First-principles data

Calculations on PF3* on Rh(111) (in-plane cell area 1.01 nm²) with RPBE//rev-vdW-DF2 (remark: a forced packing, past saturation) yield a mean adsorption energy per adsorbate (negative if bound) (7.0 per nm²) of 0.07 eV.

Calculations on Si-terminated IrSi(011) bearing a NO adlayer (axes b < a < c) (in-plane cell area 1.57 nm²) with rev-vdW-DF2 (remark: not checked against measurements; the program warned about an electronic state) yield a mean adsorption energy per adsorbate (negative if bound) (10.2 per nm²) of -1.30 eV.

Calculations on adsorbed CH3 on the Ru/Si-terminated (110) surface of CsCl-type RuSi (in-plane cell area 0.97 nm²) with rev-vdW-DF2 (remark: not checked against measurements; the surface itself rearranges; a forced packing, past saturation) yield a mean adsorption energy per adsorbate (negative if bound) (11.3 per nm²) of -1.38 eV and a mean adsorption energy per adsorbate (negative if bound) (12.3 per nm²) of -1.21 eV.

Calculations on an overlayer of NH3 on the Mo/N-terminated (001) surface of β-Mo2N (in-plane cell area 1.08 nm²) with r2SCAN+rVV10//rev-vdW-DF2 (remark: not checked against measurements) yield a mean adsorption energy per adsorbate (negative if bound) (0.9 per nm²) of -1.35 eV, a mean adsorption energy per adsorbate (negative if bound) (3.7 per nm²) of -1.22 eV, a mean adsorption energy per adsorbate (negative if bound) (5.6 per nm²) of -1.10 eV, a mean adsorption energy per adsorbate (negative if bound) (7.4 per nm²) of -1.01 eV and a mean adsorption energy per adsorbate (negative if bound) (8.3 per nm²) of -0.97 eV.

Calculations on CO* on Mo(111) (in-plane cell area 1.2 nm²) with RPBE//rev-vdW-DF2 yield a mean adsorption energy per adsorbate (negative if bound) (14.1 per nm²) of -0.90 eV.

Calculations on CH3 adsorbed on Co/Si-terminated CoSi(100) (in-plane cell area 1.17 nm²) with optB88-vdW//rev-vdW-DF2 (remark: not checked against measurements; the surface itself rearranges) yield a mean adsorption energy per adsorbate (negative if bound) (11.1 per nm²) of -1.56 eV and a mean adsorption energy per adsorbate (negative if bound) (11.9 per nm²) of -1.43 eV.

With rev-vdW-DF2, we obtain for C6H6 adsorbed on N/Ti-terminated TiN(100) (in-plane cell area 1.34 nm²) (remark: not checked against measurements) a mean adsorption energy per adsorbate (negative if bound) (0.7 per nm²) of -0.65 eV, a mean adsorption energy per adsorbate (negative if bound) (1.5 per nm²) of -0.66 eV, a mean adsorption energy per adsorbate (negative if bound) (2.2 per nm²) of -0.66 eV, a mean adsorption energy per adsorbate (negative if bound) (3.0 per nm²) of -0.62 eV and a mean adsorption energy per adsorbate (negative if bound) (4.5 per nm²) of -0.48 eV.

Calculations on an adlayer of AlF on Al/Co-terminated CoAl(110) (0.91 nm² cell) with r2SCAN+rVV10//rev-vdW-DF2 (remark: not checked against measurements; the slab's lower magnetic state isn't used) yield a mean adsorption energy per adsorbate (negative if bound) (13.2 per nm²) of -3.00 eV.

Calculations on AlCl* on Pt(111) (in-plane cell area 1.29 nm²) with optB88-vdW//rev-vdW-DF2 (remark: not checked against measurements) yield a mean adsorption energy per adsorbate (negative if bound) (12.4 per nm²) of -2.63 eV.

With optB88-vdW//rev-vdW-DF2, we obtain for an adlayer of NH3 on Al-terminated Al3Ti(110) (1.4 nm² cell) (remark: not checked against measurements) a mean adsorption energy per adsorbate (negative if bound) (0.7 per nm²) of -0.82 eV, a mean adsorption energy per adsorbate (negative if bound) (2.9 per nm²) of -0.68 eV and a mean adsorption energy per adsorbate (negative if bound) (4.3 per nm²) of -0.61 eV.

With RPBE//rev-vdW-DF2, we obtain for an adlayer of AlF on Al/Rh-terminated RhAl(110) (1.01 nm² cell) (remark: not checked against measurements; the surface itself rearranges; at best metastable in rev-vdW-DF2; lies above a mixture of thinner and denser layers in rev-vdW-DF2) a mean adsorption energy per adsorbate (negative if bound) (12.9 per nm²) of -1.77 eV.

With rev-vdW-DF2, we obtain for the AlF adlayer on the Al-terminated Al3Ta(110) surface (in-plane cell area 1.4 nm²) (remark: not checked against measurements; at best metastable in rev-vdW-DF2; lies above a mixture of thinner and denser layers in rev-vdW-DF2) a mean adsorption energy per adsorbate (negative if bound) (6.5 per nm²) of -1.79 eV.

Calculations on NH3* on Ru(10-11) (in-plane cell area 0.93 nm²) with r2SCAN+rVV10//rev-vdW-DF2 yield a mean adsorption energy per adsorbate (negative if bound) (1.1 per nm²) of -1.32 eV, a mean adsorption energy per adsorbate (negative if bound) (2.2 per nm²) of -1.24 eV, a mean adsorption energy per adsorbate (negative if bound) (3.2 per nm²) of -1.15 eV, a mean adsorption energy per adsorbate (negative if bound) (4.3 per nm²) of -1.05 eV, a mean adsorption energy per adsorbate (negative if bound) (5.4 per nm²) of -0.94 eV and a mean adsorption energy per adsorbate (negative if bound) (6.5 per nm²) of -0.85 eV.

Calculations on PF3 adsorbed on Al/Ru-terminated RuAl(110) (in-plane cell area 1.01 nm²) with optB88-vdW//rev-vdW-DF2 (remark: not checked against measurements) yield a mean adsorption energy per adsorbate (negative if bound) (1.0 per nm²) of -2.02 eV, a mean adsorption energy per adsorbate (negative if bound) (2.0 per nm²) of -2.07 eV, a mean adsorption energy per adsorbate (negative if bound) (3.0 per nm²) of -2.08 eV, a mean adsorption energy per adsorbate (negative if bound) (3.9 per nm²) of -2.08 eV, a mean adsorption energy per adsorbate (negative if bound) (4.9 per nm²) of -1.95 eV and a mean adsorption energy per adsorbate (negative if bound) (5.9 per nm²) of -1.71 eV.

Calculations on PF3 adsorbed on Ni/Si-terminated NiSi(111) (in-plane cell area 1.16 nm²) with optB88-vdW//rev-vdW-DF2 (remark: not checked against measurements; the surface itself rearranges; at best metastable in rev-vdW-DF2; a forced packing, past saturation) yield a mean adsorption energy per adsorbate (negative if bound) (6.0 per nm²) of -0.31 eV.

Calculations on an adlayer of NH3 on N-terminated ε-TaN(10-11) (1.12 nm² cell) with optB88-vdW//rev-vdW-DF2 (remark: not checked against measurements) yield a mean adsorption energy per adsorbate (negative if bound) (0.9 per nm²) of -1.72 eV, a mean adsorption energy per adsorbate (negative if bound) (3.6 per nm²) of -1.55 eV, a mean adsorption energy per adsorbate (negative if bound) (4.5 per nm²) of -1.29 eV and a mean adsorption energy per adsorbate (negative if bound) (5.4 per nm²) of -1.11 eV.

Calculations on an adlayer of C2H4 on Ir(211) (1.09 nm² cell) with RPBE//rev-vdW-DF2 (remark: lies above a mixture of thinner and denser layers in rev-vdW-DF2) yield a mean adsorption energy per adsorbate (negative if bound) (4.6 per nm²) of -0.83 eV.

With r2SCAN+rVV10//rev-vdW-DF2, we obtain for an adsorbed NH3 layer on Si-terminated h-MoSi2(10-11) (in-plane cell area 1.07 nm²) (remark: not checked against measurements) a mean adsorption energy per adsorbate (negative if bound) (0.9 per nm²) of -1.10 eV.

With r2SCAN+rVV10//rev-vdW-DF2, we obtain for C6H6* on W(110) (in-plane cell area 1.14 nm²) (remark: not checked against measurements) a mean adsorption energy per adsorbate (negative if bound) (0.9 per nm²) of -2.95 eV, a mean adsorption energy per adsorbate (negative if bound) (1.8 per nm²) of -2.89 eV, a mean adsorption energy per adsorbate (negative if bound) (2.6 per nm²) of -2.46 eV and a mean adsorption energy per adsorbate (negative if bound) (3.5 per nm²) of -1.97 eV.

With RPBE//rev-vdW-DF2, we obtain for an adlayer of iPr-dad on Co/Si-terminated CoSi2(110) (1.62 nm² cell, iPr-dad: 1,4-diisopropyl-1,4-diazabutadiene) (remark: not checked against measurements) a mean adsorption energy per adsorbate (negative if bound) (0.6 per nm²) of -0.35 eV, a mean adsorption energy per adsorbate (negative if bound) (1.2 per nm²) of -0.41 eV, a mean adsorption energy per adsorbate (negative if bound) (1.9 per nm²) of 0.20 eV and a mean adsorption energy per adsorbate (negative if bound) (2.5 per nm²) of 1.65 eV.

Calculations on NH3-covered Ni-terminated δ-Ni2Si(100), indexed with b < a < c (in-plane cell area 1.05 nm²) with rev-vdW-DF2 (remark: not checked against measurements) yield a mean adsorption energy per adsorbate (negative if bound) (1.0 per nm²) of -1.23 eV, a mean adsorption energy per adsorbate (negative if bound) (1.9 per nm²) of -1.15 eV, a mean adsorption energy per adsorbate (negative if bound) (2.9 per nm²) of -1.04 eV, a mean adsorption energy per adsorbate (negative if bound) (3.8 per nm²) of -0.94 eV, a mean adsorption energy per adsorbate (negative if bound) (4.8 per nm²) of -0.82 eV and a mean adsorption energy per adsorbate (negative if bound) (5.7 per nm²) of -0.73 eV.

Calculations on NO adsorbed on Hf/N-terminated HfN(100) (in-plane cell area 1.03 nm²) with rev-vdW-DF2 (remark: not checked against measurements; the surface itself rearranges; the program warned about an electronic state; may be far too high, as forms that rebuild the surface were set aside) yield a mean adsorption energy per adsorbate (negative if bound) (8.8 per nm²) of -2.20 eV.

With optB88-vdW//rev-vdW-DF2, we obtain for the NH3 adsorbate layer on the Si termination of C49-TiSi2(021) (axis convention a < c < b) (in-plane cell area 1.36 nm²) (remark: not checked against measurements) a mean adsorption energy per adsorbate (negative if bound) (0.7 per nm²) of -0.75 eV, a mean adsorption energy per adsorbate (negative if bound) (3.7 per nm²) of -0.51 eV and a mean adsorption energy per adsorbate (negative if bound) (5.9 per nm²) of -0.32 eV.

With r2SCAN+rVV10//rev-vdW-DF2, we obtain for an adlayer of tmeda on Ni(111) (1.32 nm² cell, tmeda: tetramethylethylenediamine) (remark: not checked against measurements) a mean adsorption energy per adsorbate (negative if bound) (0.8 per nm²) of -2.05 eV, a mean adsorption energy per adsorbate (negative if bound) (1.5 per nm²) of -1.75 eV, a mean adsorption energy per adsorbate (negative if bound) (2.3 per nm²) of -1.40 eV and a mean adsorption energy per adsorbate (negative if bound) (3.0 per nm²) of -1.20 eV.

Calculations on CO adsorbed on Al/Ir-terminated IrAl(110) (in-plane cell area 1.02 nm²) with r2SCAN+rVV10//rev-vdW-DF2 (remark: not checked against measurements) yield a mean adsorption energy per adsorbate (negative if bound) (1.0 per nm²) of -2.42 eV, a mean adsorption energy per adsorbate (negative if bound) (3.9 per nm²) of -2.35 eV, a mean adsorption energy per adsorbate (negative if bound) (5.9 per nm²) of -2.27 eV, a mean adsorption energy per adsorbate (negative if bound) (7.8 per nm²) of -2.12 eV, a mean adsorption energy per adsorbate (negative if bound) (9.8 per nm²) of -1.77 eV and a mean adsorption energy per adsorbate (negative if bound) (11.7 per nm²) of -1.54 eV.

Calculations on an adlayer of vtms on Al-terminated θ-CuAl2(001) (1.46 nm² cell, vtms: vinyltrimethylsilane, SiC5H12) with RPBE//rev-vdW-DF2 (remark: not checked against measurements; the surface itself rearranges; a forced packing, past saturation) yield a mean adsorption energy per adsorbate (negative if bound) (3.4 per nm²) of 0.48 eV, a mean adsorption energy per adsorbate (negative if bound) (4.1 per nm²) of 1.34 eV and a mean adsorption energy per adsorbate (negative if bound) (5.5 per nm²) of 4.32 eV.

Calculations on an adlayer of NO on Al-terminated γ-TiAl(110) (in-plane cell area 1.37 nm²) with r2SCAN+rVV10//rev-vdW-DF2 (remark: not checked against measurements; at best metastable in rev-vdW-DF2; a structure isn't fully relaxed; the energy of spin polarization is rev-vdW-DF2's; the slab's lower magnetic state isn't used) yield a mean adsorption energy per adsorbate (negative if bound) (11.0 per nm²) of -2.78 eV.

With rev-vdW-DF2, we obtain for the CO adlayer on the Si-terminated TaSi2(10-12) surface (in-plane cell area 1.53 nm²) (remark: not checked against measurements; lies above a mixture of thinner and denser layers in rev-vdW-DF2) a mean adsorption energy per adsorbate (negative if bound) (7.9 per nm²) of -1.01 eV.

Calculations on PF3* on Co(0001) (in-plane cell area 0.85 nm²) with RPBE//rev-vdW-DF2 (remark: not checked against measurements; at best metastable in rev-vdW-DF2; a forced packing, past saturation) yield a mean adsorption energy per adsorbate (negative if bound) (7.1 per nm²) of 0.78 eV.

Calculations on an adlayer of CH3 on Si/Ti-terminated Ti5Si3(0001) (1.44 nm² cell) with r2SCAN+rVV10//rev-vdW-DF2 (remark: not checked against measurements; the surface itself rearranges; at best metastable in rev-vdW-DF2; run without spin, with rev-vdW-DF2's change with spin added; the program warned about an electronic state) yield a mean adsorption energy per adsorbate (negative if bound) (12.5 per nm²) of -1.28 eV.

Calculations on an adsorbed CH3 layer on Sc/Si-terminated ScSi(010) (lattice constants c < a < b) (in-plane cell area 1.16 nm²) with rev-vdW-DF2 (remark: not checked against measurements; the surface itself rearranges) yield a mean adsorption energy per adsorbate (negative if bound) (10.3 per nm²) of -1.66 eV and a mean adsorption energy per adsorbate (negative if bound) (11.2 per nm²) of -1.53 eV.

Calculations on C6H6 adsorbed on Si-terminated tetragonal WSi2(112) (in-plane cell area 1.66 nm²) with rev-vdW-DF2 (remark: not checked against measurements; at best metastable in rev-vdW-DF2; a forced packing, past saturation) yield a mean adsorption energy per adsorbate (negative if bound) (4.8 per nm²) of 0.92 eV.